Formula, System, Functional, Result
neutral Cl atom interacting with a neutral As atom in vacuum, "lowest electronic state found, unrestricted calculation", scalar-relativistic r2SCAN, ⟨S²⟩ value at R = 0.2 Å 6.01; ⟨S²⟩ value at R = 0.25 Å 2.00; ⟨S²⟩ value at R = 0.3 Å 2.00; ⟨S²⟩ value at R = 0.35 Å 0.00; ⟨S²⟩ value at R = 0.4 Å 2.02; ⟨S²⟩ value at R = 0.45 Å 6.01
an isolated pair of neutral C and K atoms, "lowest electronic state found, spin-unrestricted", scalar-relativistic r2SCAN, ⟨S²⟩ value at R = 0.35 Å 0.75; ⟨S²⟩ value at R = 0.4 Å 0.75; ⟨S²⟩ value at R = 0.45 Å 0.75; ⟨S²⟩ value at R = 0.5 Å 0.75; ⟨S²⟩ value at R = 0.6 Å 0.76; ⟨S²⟩ value at R = 0.7 Å 0.75
neutral Si atom interacting with a neutral I atom in vacuum, "lowest electronic state found, unrestricted calculation", scalar-relativistic r2SCAN, ⟨S²⟩ value at R = 2 Å 0.76; ⟨S²⟩ value at R = 2.2 Å 0.76
neutral K atom interacting with a neutral Sn atom in vacuum, "lowest electronic state found, unrestricted calculation", scalar-relativistic r2SCAN, ⟨S²⟩ value at R = 1.2 Å 0.76; ⟨S²⟩ value at R = 1.3 Å 0.76; ⟨S²⟩ value at R = 1.4 Å 0.76; ⟨S²⟩ value at R = 1.5 Å 0.76; ⟨S²⟩ value at R = 1.6 Å 0.76; ⟨S²⟩ value at R = 1.8 Å 0.76
an isolated pair of neutral Zr and Au atoms, "lowest electronic state found, spin-unrestricted", scalar-relativistic r2SCAN, ⟨S²⟩ value at R = 0.8 Å 0.77; ⟨S²⟩ value at R = 0.9 Å 3.77; ⟨S²⟩ value at R = 1 Å 3.77; ⟨S²⟩ value at R = 1.1 Å 3.77; ⟨S²⟩ value at R = 1.2 Å 3.77; ⟨S²⟩ value at R = 1.3 Å 3.76
an isolated pair of neutral Ne and Si atoms, "lowest electronic state found, spin-unrestricted", scalar-relativistic r2SCAN, ⟨S²⟩ value at R = 0.1 Å 0.00; ⟨S²⟩ value at R = 0.125 Å 0.00; ⟨S²⟩ value at R = 0.15 Å 0.00; ⟨S²⟩ value at R = 0.2 Å 0.00; ⟨S²⟩ value at R = 0.25 Å 0.00; ⟨S²⟩ value at R = 0.3 Å 0.00
neutral Sr atom interacting with a neutral Tc atom in vacuum, "lowest electronic state found, unrestricted calculation", scalar-relativistic r2SCAN, ⟨S²⟩ value at R = 1.3 Å 0.75; ⟨S²⟩ value at R = 1.4 Å 0.75; ⟨S²⟩ value at R = 1.5 Å 0.75; ⟨S²⟩ value at R = 1.6 Å 0.75; ⟨S²⟩ value at R = 1.8 Å 0.76; ⟨S²⟩ value at R = 2 Å 3.86
neutral Cs atom interacting with a neutral Ta atom in vacuum, "lowest electronic state found, unrestricted calculation", scalar-relativistic r2SCAN, ⟨S²⟩ value at R = 1.5 Å 6.02; ⟨S²⟩ value at R = 1.6 Å 6.02; ⟨S²⟩ value at R = 1.8 Å 6.03; ⟨S²⟩ value at R = 2 Å 6.04; ⟨S²⟩ value at R = 2.2 Å 12.01; ⟨S²⟩ value at R = 2.4 Å 12.01
neutral Mo atom interacting with a neutral Au atom in vacuum, "lowest electronic state found, unrestricted calculation", scalar-relativistic r2SCAN, ⟨S²⟩ value at R = 0.35 Å 0.75; ⟨S²⟩ value at R = 0.4 Å 3.75; ⟨S²⟩ value at R = 0.45 Å 3.75; ⟨S²⟩ value at R = 0.5 Å 3.75; ⟨S²⟩ value at R = 0.6 Å 3.76; ⟨S²⟩ value at R = 0.7 Å 8.76
an isolated pair of neutral N and Se atoms, "lowest electronic state found, spin-unrestricted", scalar-relativistic r2SCAN, ⟨S²⟩ value at R = 0.125 Å 3.75; ⟨S²⟩ value at R = 0.15 Å 3.75; ⟨S²⟩ value at R = 0.2 Å 3.75; ⟨S²⟩ value at R = 0.25 Å 3.76; ⟨S²⟩ value at R = 0.3 Å 3.75; ⟨S²⟩ value at R = 0.35 Å 0.77
neutral Mg atom interacting with a neutral Xe atom in vacuum, "lowest electronic state found, unrestricted calculation", scalar-relativistic r2SCAN, ⟨S²⟩ value at R = 0.2 Å 0.00; ⟨S²⟩ value at R = 0.25 Å 0.00; ⟨S²⟩ value at R = 0.3 Å 0.00; ⟨S²⟩ value at R = 0.35 Å 0.00; ⟨S²⟩ value at R = 0.4 Å 2.01; ⟨S²⟩ value at R = 0.45 Å 6.01
an isolated pair of neutral Ti and Te atoms, "lowest electronic state found, spin-unrestricted", scalar-relativistic r2SCAN, ⟨S²⟩ value at R = 2 Å 2.04; ⟨S²⟩ value at R = 2.2 Å 2.06
neutral Nb atom interacting with a neutral Hf atom in vacuum, "lowest electronic state found, unrestricted calculation", scalar-relativistic r2SCAN, ⟨S²⟩ value at R = 0.8 Å 0.75; ⟨S²⟩ value at R = 0.9 Å 0.75; ⟨S²⟩ value at R = 1 Å 0.75; ⟨S²⟩ value at R = 1.1 Å 0.75; ⟨S²⟩ value at R = 1.2 Å 0.75; ⟨S²⟩ value at R = 1.3 Å 0.75
an isolated pair of neutral Ga and Hf atoms, "lowest electronic state found, spin-unrestricted", scalar-relativistic r2SCAN, ⟨S²⟩ value at R = 1.4 Å 0.78; ⟨S²⟩ value at R = 1.5 Å 0.78; ⟨S²⟩ value at R = 1.6 Å 0.79; ⟨S²⟩ value at R = 1.8 Å 0.81; ⟨S²⟩ value at R = 2 Å 1.25; ⟨S²⟩ value at R = 2.2 Å 1.11
an isolated pair of neutral Si and Rh atoms, "lowest electronic state found, spin-unrestricted", scalar-relativistic r2SCAN, ⟨S²⟩ value at R = 0.2 Å 0.77; ⟨S²⟩ value at R = 0.25 Å 0.77; ⟨S²⟩ value at R = 0.3 Å 0.78; ⟨S²⟩ value at R = 0.35 Å 3.77; ⟨S²⟩ value at R = 0.4 Å 3.75; ⟨S²⟩ value at R = 0.45 Å 3.75
neutral Ar atom interacting with a neutral I atom in vacuum, "lowest electronic state found, unrestricted calculation", scalar-relativistic r2SCAN, ⟨S²⟩ value at R = 1.2 Å 0.75; ⟨S²⟩ value at R = 1.3 Å 0.75; ⟨S²⟩ value at R = 1.4 Å 0.75; ⟨S²⟩ value at R = 1.5 Å 0.75; ⟨S²⟩ value at R = 1.6 Å 0.75; ⟨S²⟩ value at R = 1.8 Å 0.75